- Mo3Si (Pm-3n), dissolved Ge, rich limits set by the pure elements or spontaneous vacancies, ignoring other compounds: optB86b-vdW on r2SCAN geometries (remark: the same calculation in r2SCAN missed its lab check; this route is in doubt) Q (V_Mo mechanism, equilibrium, Mo-rich, from the most stable site) 6.28 eV, Q (V_Mo mechanism, equilibrium, Si-rich, from the most stable site) 4.25 eV
- MoC (P-6m2), dissolved In, rich limits set by the pure elements or spontaneous vacancies, ignoring other compounds: PBEsol on r2SCAN geometries (remark: the same calculation in r2SCAN missed its lab check; this route is in doubt) Q (V_Mo mechanism, equilibrium, Mo-rich, from the most stable site) 9.19 eV, Q (V_C mechanism, equilibrium, Mo-rich, from the most stable site) 7.29 eV, Q (V_Mo mechanism, equilibrium, C-rich, from the most stable site) 8.74 eV, Q (V_C mechanism, equilibrium, C-rich, from the most stable site) 8.64 eV
- Mo₂C (No. 60), Pd in solid solution, element-rich limits at μi = μi(pure element) or where a vacancy formation energy reaches zero, other compounds neglected: r²SCAN (remark: this method missed its lab check) Q (V_Mo mechanism, equilibrium, Mo-rich, from the most stable site) 4.91 eV, Q (V_Mo mechanism, equilibrium, C-rich, from the most stable site) 4.65 eV
- MoN (No. 62), Ta in solid solution, element-rich limits at μi = μi(pure element) or where a vacancy formation energy reaches zero, other compounds neglected: PBEsol on r2SCAN geometries (remark: the same calculation in r2SCAN missed its lab check; the perfect host can distort, which makes this less sure; this route is in doubt) Q (V_Mo mechanism, equilibrium, Mo-rich, from the most stable site) 4.10 eV, Q (V_Mo mechanism, equilibrium, N-rich, from the most stable site) 3.03 eV
- MoP (No. 187), Ga in solid solution, element-rich limits at μi = μi(pure element) or where a vacancy formation energy reaches zero, other compounds neglected: PBEsol on r2SCAN geometries (remark: the same calculation in r2SCAN missed its lab check; this route is in doubt) Q (V_Mo mechanism, equilibrium, Mo-rich, from the most stable site) 9.26 eV, Q (V_Mo mechanism, equilibrium, P-rich, from the most stable site) 4.68 eV